methylated amorphous SiO2 with 2.8 × 10¹⁴ Si-CH3/cm² and 1.4 × 10¹⁴ OH/cm² (SiOCH model), (benzene)(1,3-cyclohexadiene)ruthenium adsorbed on a full inhibitor layer of bis(dimethylamino)dimethylsilane (bound by SiMe2(NMe2)2 + H* → SiC4H12N* + C2H7N; 0.7 per nm²), 1.45 nm² cell; r²SCAN+rVV10 (remark: one patch of a glass that a learned potential made; the slab may have a lower form); d_min(H_molecule–Si_surface): 2.93 Å; z-position of the precursor Ru relative to the top heavy atom of the undisturbed layer: 0.1 Å; net Bader charge on the adsorbed molecule: 0.01 e